DFT results

r²SCAN ΔSCF on r²SCAN+rVV10 geometries run on bare RuAl(110), C atom (in C3H9OSi; bonded to 3 H and Si; one of 3 alike) of reacted SiMe3(OMe) (split into C3H9OSi (on Al and Ru) and CH3 (on Al and Ru)), coverage 1.00 per nm² (remark: its lab check passed, but had no case like this; other products may be lower; the hole is probably overscreened in this small cell) finished: binding energy Eb of the carbon 1s level with respect to the Fermi energy after calibration to one experimental line = 284.28 eV
r²SCAN ΔSCF on r²SCAN+rVV10 geometries run on fluorinated monoclinic HfO₂(1̄11) surface (18.3 F/nm²), C atom (bonded to O and 2 C; one of 2 alike) of intact adsorbed hexafluoroacetylacetone (enol), at a coverage of 0.76/nm² (remark: its lab check passed, but had no case like this; the surface is metastable, as it has a lower form; a bond of the surface opens) finished: C 1s BE (vs. E_vac of the adsorbate-free surface, one-point calibration to experiment) = 294.42 eV
r²SCAN ΔSCF on r²SCAN+rVV10 geometries run on pristine Mo(110), C atom (bonded to 3 H and Al, and to Mo of the surface; one of 3 alike) of intact adsorbed AlMe3, at a coverage of 0.89/nm² (remark: its lab check passed, but had no case like this; at best metastable, as a reacted form is lower) finished: binding energy Eb of the carbon 1s level with respect to the Fermi energy after calibration to one experimental line = 283.46 eV
RPBE ΔSCF on r²SCAN+rVV10 geometries run on pristine Ir(111), C atom (bonded to 2 H and 2 C) of intact adsorbed CpH, at a coverage of 0.98/nm² (remark: its lab check passed, but had no case like this) finished: binding energy Eb of the carbon 1s level with respect to the Fermi energy after calibration to one experimental line = 284.04 eV
HSE06 ΔSCF on r²SCAN+rVV10 geometries run on dimerized Si(100) (2×1) fully covered by OH/H pairs, one per dimer, with the OH groups in line along one side of the row, C atom (in C5H8O2; bonded to 3 H and C; one of 2 alike) of reacted acetylacetone (enol) (inserted into a surface Si-Si bond), at a coverage of 0.85/nm² (remark: other products may be lower) finished: C 1s BE (vs. E_vac of the adsorbate-free surface, one-point calibration to experiment) = 289.04 eV
PBEsol ΔSCF on r²SCAN+rVV10 geometries run on bare a-InGaZnO₄ surface, C atom (in CH3; bonded to 3 H, and to In of the surface) of reacted ZnMe2 (split into CH3Zn (on O) and CH3 (on In)), at a coverage of 0.86/nm² (remark: its lab check passed, but had no case like this; one small patch, and a learned potential made the glass; other products may be lower) finished: C 1s BE (vs. E_vac of the adsorbate-free surface, one-point calibration to experiment) = 289.68 eV
HSE06 ΔSCF on r²SCAN+rVV10 geometries run on gaseous bis(acetylacetonato)nickel (Ni(acac)2), C atom (bonded to O and 2 C; one of 4 alike), isolated-molecule calculation (remark: its lab check passed, but lacked some of these elements) finished: carbon 1s ionisation energy referred to the vacuum level and calibrated against one measured line = 292.26 eV, ΔEB(C 1s) relative to C bound to 4 H in CH₄(g) = 1.42 eV
r²SCAN ΔSCF on r²SCAN+rVV10 geometries run on pristine Cu(111), C atom (bonded to H and 2 C; one of 4 alike) of intact adsorbed benzotriazole, at a coverage of 1.14/nm² (remark: its lab check passed, but had no case like this) finished: binding energy Eb of the carbon 1s level with respect to the Fermi energy after calibration to one experimental line = 284.51 eV
HSE06 ΔSCF on r²SCAN+rVV10 geometries run on β-Si₃N₄ (0001) with surface densities of 6.0 nm⁻² for NH₂ and 6.0 nm⁻² for NH, C atom (in C2F3O2, which has no bond to the surface; bonded to 2 O and C) of reacted CF3COOH (split into C2F3O2 (with no bond to the surface) and H (on N)), at a coverage of 0.67/nm² (remark: its lab check passed, but had no case like this; other products may be lower; less sure, as electrons probably drifted into a level that the hole pulls down) finished: C 1s BE (vs. E_vac of the adsorbate-free surface, one-point calibration to experiment) = 292.61 eV
PBEsol ΔSCF on r²SCAN+rVV10 geometries run on pristine W(110), C atom (bonded to H and 2 C, and to 2 W of the surface; one of 2 alike) of intact adsorbed thiophene, at a coverage of 0.88/nm² (remark: its lab check passed, but had no case like this; at best metastable, as a reacted form is lower) finished: binding energy Eb of the carbon 1s level with respect to the Fermi energy after calibration to one experimental line = 284.51 eV
r²SCAN ΔSCF on r²SCAN+rVV10 geometries run on hydroxylated α-cristobalite SiO₂(101) (single silanols, 4.9 OH/nm²), C atom (in C6H18HfN3; bonded to 3 H and C; one of 2 alike) of the adsorbed product of the step O-Hf(NEtMe)3* + NH3 → O-Hf(NH2)(NEtMe)2* + HNEtMe (earlier: Hf(NEtMe)4 binds at O-H and loses NEtMe as HNEtMe), at a coverage of 0.61/nm² (remark: its lab check passed, but had no case like this; the product may have lower forms) finished: C 1s BE (vs. E_vac of the adsorbate-free surface, one-point calibration to experiment) = 289.76 eV
PBEsol ΔSCF on r²SCAN+rVV10 geometries run on gaseous triethylamine (NEt3), C atom (bonded to 2 H, N and C; one of 3 alike), isolated-molecule calculation finished: carbon 1s ionisation energy referred to the vacuum level and calibrated against one measured line = 291.10 eV, ΔEB(C 1s) relative to C bound to 4 H in CH₄(g) = 0.26 eV
RPBE ΔSCF on r²SCAN+rVV10 geometries run on gaseous ethanethiol (EtSH), C atom (bonded to 2 H, C and S), isolated-molecule calculation finished: carbon 1s ionisation energy referred to the vacuum level and calibrated against one measured line = 291.47 eV, ΔEB(C 1s) relative to C bound to 4 H in CH₄(g) = 0.63 eV
r²SCAN ΔSCF on r²SCAN+rVV10 geometries run on pristine Ru(0001), C atom (in C2H6N; bonded to 3 H and N; one of 2 alike) of reacted W(NtBu)2(NMe2)2 (split into C10H24N3W (on Ru) and C2H6N (on Ru)), at a coverage of 0.63/nm² (remark: its lab check passed, but had no case like this; other products may be lower) finished: binding energy Eb of the carbon 1s level with respect to the Fermi energy after calibration to one experimental line = 285.05 eV
r²SCAN ΔSCF on r²SCAN+rVV10 geometries run on bare monoclinic ZrO2(-111), C atom (bonded to O and 2 C, and to O of the surface) of intact adsorbed acetylacetone (enol), coverage 0.75 per nm² (remark: its lab check passed, but had no case like this; at best metastable, as a reacted form is lower) finished: C 1s BE (vs. E_vac of the adsorbate-free surface, one-point calibration to experiment) = 292.94 eV
r²SCAN ΔSCF on r²SCAN+rVV10 geometries run on bare (0001) surface of α-Al₂O₃, C atom (in C9H24HfN3; bonded to 2 H, N and C; C-N 1.49 Å, C-C 1.52 Å; one of 2 alike) of the adsorbed product of the step Hf(NEtMe)4 → Hf(NEtMe)3* + NEtMe*, at a coverage of 0.73/nm² (remark: its lab check passed, but had no case like this; the product may have lower forms) finished: C 1s BE (vs. E_vac of the adsorbate-free surface, one-point calibration to experiment) = 290.75 eV
PBEsol ΔSCF on r²SCAN+rVV10 geometries run on bare NiAl(110) surface, C atom (bonded to 3 H and N; one of 3 alike) of intact adsorbed AlH3(NMe3), at a coverage of 1.08/nm² (remark: its lab check passed, but had no case like this; the hole is probably overscreened in this small cell; a charge-transfer final state, so the main line may lie higher) finished: binding energy Eb of the carbon 1s level with respect to the Fermi energy after calibration to one experimental line = 287.08 eV
r²SCAN ΔSCF on r²SCAN+rVV10 geometries run on gaseous triethylborane (BEt3), C atom (bonded to 3 H and C; one of 3 alike), isolated-molecule calculation finished: carbon 1s ionisation energy referred to the vacuum level and calibrated against one measured line = 290.32 eV, ΔEB(C 1s) relative to C bound to 4 H in CH₄(g) = -0.52 eV, C 1s initial-state shift vs. C bound to 4 H in CH₄(g) = 0.12 eV, electronic relaxation part of the carbon 1s XPS shift, referenced to C attached to 4 H in CH₄ vapour = -0.64 eV
HSE06 ΔSCF on r²SCAN+rVV10 geometries run on gaseous (tert-butylimido)tris(dimethylamido)tantalum (Ta(NtBu)(NMe2)3), C atom (bonded to 3 H and C; one of 3 alike), isolated-molecule calculation (remark: its lab check passed, but lacked some of these elements) finished: carbon 1s ionisation energy referred to the vacuum level and calibrated against one measured line = 289.79 eV, ΔEB(C 1s) relative to C bound to 4 H in CH₄(g) = -1.05 eV
HSE06 ΔSCF on r²SCAN+rVV10 geometries run on bare AlN(101̄0) surface, C atom (bonded to 3 H and C; one of 2 alike) of intact adsorbed acetylacetone (enol), at a coverage of 1.08/nm² (remark: its lab check passed, but had no case like this; at best metastable, as a reacted form is lower) finished: C 1s BE (vs. E_vac of the adsorbate-free surface, one-point calibration to experiment) = 290.09 eV
r²SCAN ΔSCF on r²SCAN+rVV10 geometries run on gaseous bis(ethylcyclopentadienyl)magnesium (Mg(EtCp)2), C atom (bonded to 3 C and Mg; one of 2 alike), isolated molecule (remark: its lab check passed, but lacked some of these elements) finished: carbon 1s ionisation energy referred to the vacuum level and calibrated against one measured line = 289.80 eV, ΔEB(C 1s) relative to C bound to 4 H in CH₄(g) = -1.04 eV, C 1s initial-state shift vs. C bound to 4 H in CH₄(g) = 0.60 eV, electronic relaxation part of the carbon 1s XPS shift, referenced to C attached to 4 H in CH₄ vapour = -1.64 eV
r²SCAN ΔSCF on r²SCAN+rVV10 geometries run on pristine (010) facet of Pnma NiSi (smallest lattice constant b), C atom (bonded to O and Co; one of 2 alike) of intact adsorbed Co(CO)3(NO), at a coverage of 0.89/nm² (remark: its lab check passed, but had no case like this; the thin slab distorts; the surface is metastable, as it has a lower form; partly dissociated, with a bond stretched by over 18%; a bond of the surface opens) finished: binding energy Eb of the carbon 1s level with respect to the Fermi energy after calibration to one experimental line = 286.40 eV
PBEsol ΔSCF on r²SCAN+rVV10 geometries run on bare TaC(100) surface, surface C atom (bonded to 5 Ta; level with the surface's top heavy atom; one of 13 alike) (remark: its lab check passed, but had no case like this) finished: binding energy Eb of the carbon 1s level with respect to the Fermi energy after calibration to one experimental line = 283.15 eV, XPS chemical shift of C 1s from the substrate component = -0.27 eV
PBEsol ΔSCF on r²SCAN+rVV10 geometries run on adsorbate-free CoSi₂(111) cut to expose an intact Si-Co-Si sandwich layer, C atom (bonded to 3 H and N; C-N 1.45 Å; one of 2 alike) of intact adsorbed Ta(NMe2)5, at a coverage of 0.91/nm² (remark: its lab check passed, but had no case like this; at best metastable, as a reacted form is lower; the hole is probably overscreened in this small cell; a charge-transfer final state, so the main line may lie higher) finished: binding energy Eb of the carbon 1s level with respect to the Fermi energy after calibration to one experimental line = 286.77 eV
r²SCAN ΔSCF on r²SCAN+rVV10 geometries run on gaseous diethyl sulfide (Et2S), C atom (bonded to 3 H and C; one of 2 alike), isolated molecule finished: carbon 1s ionisation energy referred to the vacuum level and calibrated against one measured line = 290.68 eV, ΔEB(C 1s) relative to C bound to 4 H in CH₄(g) = -0.16 eV, C 1s initial-state shift vs. C bound to 4 H in CH₄(g) = 0.49 eV, electronic relaxation part of the carbon 1s XPS shift, referenced to C attached to 4 H in CH₄ vapour = -0.65 eV
r²SCAN ΔSCF on r²SCAN+rVV10 geometries run on gaseous 1-ethylcyclopentadiene (EtCpH), C atom (bonded to H and 2 C; C-C 1.35 to 1.46 Å; the lower in binding energy of 2 such), isolated-molecule calculation finished: carbon 1s ionisation energy referred to the vacuum level and calibrated against one measured line = 289.82 eV, ΔEB(C 1s) relative to C bound to 4 H in CH₄(g) = -1.02 eV, C 1s initial-state shift vs. C bound to 4 H in CH₄(g) = 0.27 eV, electronic relaxation part of the carbon 1s XPS shift, referenced to C attached to 4 H in CH₄ vapour = -1.29 eV
HSE06 ΔSCF on r²SCAN+rVV10 geometries run on gaseous 1,2,4-triazole, C atom (bonded to H and 2 N; C-N 1.32 to 1.36 Å), isolated-molecule calculation finished: carbon 1s ionisation energy referred to the vacuum level and calibrated against one measured line = 292.21 eV, ΔEB(C 1s) relative to C bound to 4 H in CH₄(g) = 1.37 eV
PBEsol ΔSCF on r²SCAN+rVV10 geometries run on bare TiN(100) surface, C atom (bonded to 3 F and C; one of 2 alike) of intact adsorbed hexafluoroacetylacetone (enol), at a coverage of 0.86/nm² (remark: its lab check passed, but had no case like this; at best metastable, as a reacted form is lower) finished: binding energy Eb of the carbon 1s level with respect to the Fermi energy after calibration to one experimental line = 291.85 eV
PBEsol ΔSCF on r²SCAN+rVV10 geometries run on bare TiC(100) surface, surface C atom (bonded to 5 Ti; level with the surface's top heavy atom; one of 13 alike) (remark: its lab check passed, but had no case like this) finished: binding energy Eb of the carbon 1s level with respect to the Fermi energy after calibration to one experimental line = 281.87 eV, XPS chemical shift of C 1s from the substrate component = -0.21 eV
r²SCAN ΔSCF on r²SCAN+rVV10 geometries run on clean c-TaN(100) with a distorted structure, C atom (bonded to 2 O and C, and to N of the surface) of intact adsorbed acetic acid, at a coverage of 0.65/nm² (remark: its lab check passed, but had no case like this; the thin slab distorts; the surface is metastable, as it has a lower form; the slab is probably too thin, so it may be 0.4 eV off; at best metastable, as a reacted form is lower) finished: binding energy Eb of the carbon 1s level with respect to the Fermi energy after calibration to one experimental line = 288.94 eV